According to DFT (r2SCAN), P substituting for Co at the coincidence interface of B20 CoSi(001) with O-terminated α-quartz SiO2(0001) (substituting for Co 1.2 Å from the interface plane, one solute atom per 1.54 nm², matched at 8:7 surface cells, rotated by 0°, SiO2 strained by 2.9% and 1.8%) (remark: not checked against measurements; an idealized interface, with no sites tried inside the SiO2; the partner has distorted; the host has moments that may be an artifact; the interface was relaxed in a higher electronic state; it has split into two defects; the solute relaxes over 1 Å off that site) has a segregation energy E_seg (zero: solute substituting in bulk CoSi, negative: bound) of -4.83 eV.

At the DFT (r2SCAN) level, Si substituting for Co at the coincidence interface of B20 CoSi(001) with Ta-terminated WC-type TaN(0001) (substituting on the most open Co site, one antisite atom per 1.54 nm², matched at 8:21 surface cells, rotated by 0°, TaN strained by -0.5% and -1.5%) (remark: not checked against measurements; an idealized interface, with no sites tried inside the TaN; the host has moments that may be an artifact; the interface was relaxed in a higher electronic state) shows a segregation energy E_seg (zero: solute substituting in bulk CoSi, negative: bound) of -1.45 eV.